compound & space group & case & theory & remark & result \\
\hline
HZO & Pc, monoclinic & Ti at the Hf position (Ti_Hf), polar orthorhombic phase, Hf and Zr in alternate (001) planes, charge +2, spin 1, about C1 symmetry, nucleus: O with 2 Zr at 2.02 to 2.26 Å and 1 Hf at 2.12 Å, 2.68 Å from the atom with the most spin & r2SCAN on HSE06 geometries & a lower, rearranged state exists & ¹⁷O nuclear quadrupole coupling e²Qq/h 1.70 MHz; Voronoi spin population of the atom 0.073 electrons \\
beta-gallium oxide & - & Co at the Ga position (Co_Ga), charge +1, spin 1/2, on the Ga site with 6 O at a mean 2.00 Å, about Cs symmetry, nucleus: O with 1 Co at 1.87 Å and 2 Ga at 1.87 to 1.99 Å, 1.87 Å from the atom with the most spin, mean of 2 alike & PBEsol on HSE06 geometries & the sign means little, as η is near 1 & ¹⁷O nuclear quadrupole coupling e²Qq/h 5.91 MHz \\
corundum (alumina) & - & O vacancy (V_O), charge +1, spin 1/2, about C2 symmetry, nucleus: O with 4 Al at 1.86 to 2.00 Å, 1.93 Å from the atom with the most spin, mean of 2 alike & r2SCAN on HSE06 geometries & - & ¹⁷O nuclear quadrupole coupling e²Qq/h 1.79 MHz; Voronoi spin population of the atom 0.033 electrons \\
α-quartz silica & P3_221, trigonal & O vacancy adjacent to an O vacancy (V_O–V_O), charge -1, spin 1/2, about C2 symmetry, nucleus: O with 2 Si at 1.61 to 1.67 Å, 3.61 Å from the atom with the most spin, mean of 2 alike & r2SCAN on HSE06 geometries & - & ¹⁷O nuclear quadrupole coupling e²Qq/h -5.51 MHz; Voronoi spin population of the atom 0.004 electrons \\